{"compound": "3C-SiC", "space_group": "F-43m", "system": "C on Si's site next to a vacancy of Si, 3C polytype, charge -1, spin 3/2, about Cs symmetry, nucleus: Si with 4 C at 1.87 to 1.91 Å, 1.89 Å from the atom with the most spin, mean of 2 alike", "method": "DD-PBE0 on HSE06 geometries", "remark": "the isotropic part lacks core polarization", "²⁹Si isotropic hf coupling (Axx + Ayy + Azz)/3 [MHz]": 10.4, "²⁹Si anisotropic hyperfine parameter b (with A∥ = a + 2b) [MHz]": 0.23}
{"compound": "hafnon (HfSiO4)", "system": "silicon-on-hafnium antisite paired with substitutional titanium on the hafnium site, charge -1, spin 1/2, about Cs symmetry, nucleus: Si with 4 O at 1.63 to 1.65 Å, 3.12 Å from the atom with the most spin", "method": "r2SCAN on HSE06 geometries", "remark": "the isotropic part lacks core polarization", "²⁹Si isotropic hf coupling (Axx + Ayy + Azz)/3 [MHz]": -6.00, "²⁹Si anisotropic hyperfine parameter b (with A∥ = a + 2b) [MHz]": -0.62}
{"compound": "zircon (ZrSiO4)", "system": "oxygen–silicon divacancy, charge -3, spin 1/2, about Cs symmetry, nucleus: Si with 4 O at 1.62 Å, 3.65 Å from the atom with the most spin", "method": "hybrid DFT (HSE06)", "remark": "the isotropic part lacks core polarization", "²⁹Si isotropic hf coupling (Axx + Ayy + Azz)/3 [MHz]": -21.0, "²⁹Si anisotropic hyperfine parameter b (with A∥ = a + 2b) [MHz]": -1.04}
{"compound": "Si-I", "system": "substitutional selenium impurity paired with hydrogen in an interstitial position, charge 0, spin 1/2, about C3v symmetry, nucleus: Si with 4 Si at 2.35 to 2.36 Å, 3.86 Å from the atom with the most spin, mean of 3 alike", "method": "DD-PBE0 on HSE06 geometries", "remark": "the cell is far too small for this state; the isotropic part lacks core polarization", "²⁹Si isotropic hf coupling (Axx + Ayy + Azz)/3 [MHz]": -19.8, "²⁹Si anisotropic hyperfine parameter b (with A∥ = a + 2b) [MHz]": -0.59}
{"compound": "zinc-blende GaAs", "space_group": "F-43m", "system": "Si on As's site next to a vacancy of Ga, charge -1, spin 1/2, about Cs symmetry, nucleus: Si with 3 Ga at 2.40 Å, part of the defect, 4.15 Å from the atom with the most spin", "method": "DD-PBE0 on HSE06 geometries", "remark": "this charge is never the stable one; the isotropic part lacks core polarization", "²⁹Si isotropic hf coupling (Axx + Ayy + Azz)/3 [MHz]": -1.93, "²⁹Si anisotropic hyperfine parameter b (with A∥ = a + 2b) [MHz]": 0.86}
{"compound": "zinc-blende SiGe", "system": "substitutional iridium on the silicon site, an ordered alloy, charge 0, spin 1/2, about C3v symmetry, nucleus: Si with 4 Ge at 2.39 to 2.40 Å, 4.03 Å from the atom with the most spin, mean of 3 alike", "method": "DD-PBE0 on HSE06 geometries", "remark": "the isotropic part lacks core polarization", "²⁹Si isotropic hf coupling (Axx + Ayy + Azz)/3 [MHz]": -44.1, "²⁹Si anisotropic hyperfine parameter b (with A∥ = a + 2b) [MHz]": -5.14}
{"compound": "sapphire (Al2O3)", "system": "substitutional carbon on the oxygen site paired with substitutional silicon on the aluminum site, charge 0, spin 1/2, about C1 symmetry, nucleus: Si with 5 O at 1.79 to 1.99 Å and 1 C at 1.80 Å, part of the defect, 1.8 Å from the atom with the most spin", "method": "r2SCAN on HSE06 geometries", "remark": "the isotropic part lacks core polarization", "²⁹Si isotropic hf coupling (Axx + Ayy + Azz)/3 [MHz]": 46.3, "²⁹Si anisotropic hyperfine parameter b (with A∥ = a + 2b) [MHz]": -1.88}
{"compound": "beta-Si3N4", "system": "substitutional aluminum on the silicon site paired with substitutional hafnium on the silicon site, charge 0, spin 1/2, about Cs symmetry, nucleus: Si with 4 N at 1.73 to 1.75 Å, 3.26 Å from the atom with the most spin, mean of 2 alike", "method": "hybrid DFT (HSE06)", "remark": "the isotropic part lacks core polarization", "²⁹Si isotropic hf coupling (Axx + Ayy + Azz)/3 [MHz]": 4.47, "²⁹Si anisotropic hyperfine parameter b (with A∥ = a + 2b) [MHz]": -0.49}
{"compound": "α-quartz SiO2", "space_group": "P3221", "system": "Hf on Si's site next to N on O's site, charge +1, spin 1, about C1 symmetry, nucleus: Si with 3 O at 1.59 to 1.60 Å and 1 N at 1.81 Å, 1.81 Å from the atom with the most spin", "method": "PBEsol on HSE06 geometries", "remark": "the isotropic part lacks core polarization", "²⁹Si isotropic hf coupling (Axx + Ayy + Azz)/3 [MHz]": 28.2, "²⁹Si anisotropic hyperfine parameter b (with A∥ = a + 2b) [MHz]": -0.90}